DFT-LDA gives CaTe₂Br [Cmcm] a magnetic moment of 0.00 μB per atom. HSE06 hybrid DFT gives Hg₂AlPSe₂ [Cc] a calculated electronic band gap of 1.27 eV. r2SCAN+rVV10 gives the silver gallium chloride AgGaCl₅ [C2] a heat of formation of -1.02 eV/atom. r2SCAN+rVV10 gives ordered Ga₀.₅Al₀.₅Se [R3m] a heat of formation of -0.76 eV/atom.